DFT results

## lanthanum orthoantimonate (LaSbO4) (space group Pbcn), (001) surface, 7.7 Å thin film
PBE0@PBE results
computed minimum direct band gap: 4.654 eV